First-principles data

With r2SCAN, we obtain for a neutral Sn vacancy in Ni₂SnTi₂ (space group #136) (supercell size: 40 atoms, reference: pure elements) a formation energy of 3.39 eV.
Calculations on a neutral Ga vacancy (4-fold site) in La2Ir4CuGa3 (space group P-4m2) (30-atom cell, from the pure elements) with r2SCAN yield a formation energy of 2.76 eV.
With PBEsol, we obtain for a neutral P vacancy (4-fold site) in Ca₂P₃Rh₇Sc (space group #119) (supercell size: 26 atoms, reference: pure elements) a formation energy of 3.06 eV.
With HSE06, we obtain for a neutral Mg vacancy in ordered Mg₀.₄Cd₀.₂Zn₀.₄Se (space group #119) (supercell size: 30 atoms, reference: pure elements) (remark: doubtful: it includes the strain energy of another functional's geometry) a formation energy of 5.82 eV.
Calculations on neutral antisite Pt on the Zr sublattice in PtSiZr₄ (space group #124) (supercell size: 24 atoms, reference: pure elements) with r2SCAN+rVV10+SOC yield a formation energy of -0.20 eV.
Calculations on a neutral Si vacancy (next to 2 Mo, 5 Si and 3 Ta) in Mo₂Nb₂Si₁₀Ta (space group #69) (supercell size: 45 atoms, reference: pure elements) with vdW-DF3-opt1 (remark: doubtful: it includes the strain energy of another functional's geometry) yield a formation energy of 3.15 eV.
With PET-OMAD-S (machine-learned potential), we obtain for a neutral Bi-on-In antisite (4-fold site) in Au2In2SnBi (space group R3m) (24-atom cell, from the pure elements) a formation energy of 0.45 eV.
Calculations on a neutral Pd vacancy in Zr2Nb2Pd (space group I4/mmm) (25-atom cell, from the pure elements) with HSE06 (remark: doubtful: it includes the strain energy of another functional's geometry) yield a formation energy of 2.74 eV.
Calculations on a neutral N vacancy (next to 6 In) in In₃N₆Sc₂Y (space group #123) (supercell size: 48 atoms, reference: pure elements) with r2SCAN+rVV10 (remark: doubtful) yield a formation energy of 1.98 eV.
Calculations on a neutral S vacancy (next to 4 Cd) in Cd₂S₂SeZn (space group #8) (supercell size: 24 atoms, reference: pure elements) with WC (remark: doubtful: it includes the strain energy of another functional's geometry) yield a formation energy of 2.62 eV.
With r2SCAN, we obtain for a neutral He interstitial in As₃CsMg₂Zn₂ (space group #47) (supercell size: 32 atoms, reference: pure elements) a formation energy of 0.64 eV.
Calculations on a neutral Te vacancy (next to 4 Ga and 2 In) in GaIn₂SeTe₂ (space group #107) (supercell size: 30 atoms, reference: pure elements) with PET-OMAD-S (machine-learned potential) yield a formation energy of 1.19 eV.
Calculations on neutral antisite P on the Al sublattice (site 5 of 6) in Al₆As₆GaP (space group #160) (supercell size: 42 atoms, reference: pure elements) with OFR2 (remark: doubtful: it includes the strain energy of another functional's geometry) yield a formation energy of 2.87 eV.
Calculations on neutral antisite Al on the Hf sublattice (6-fold site) in Al₂C₅Hf₂Si₂ (space group #160) (supercell size: 44 atoms, reference: pure elements) with PBEsol yield a formation energy of 2.94 eV.
Calculations on a neutral H interstitial in ordered CdS₀.₂₅Se₀.₇₅ (space group #12) (supercell size: 32 atoms, reference: pure elements) with r2SCAN yield a formation energy of 0.77 eV.
With SOGGA, we obtain for a neutral In vacancy (site 4 of 4) in Ga₂In₄P₃Sb₃ (space group #1) (supercell size: 36 atoms, reference: pure elements) (remark: doubtful: it includes the strain energy of another functional's geometry) a formation energy of 1.45 eV.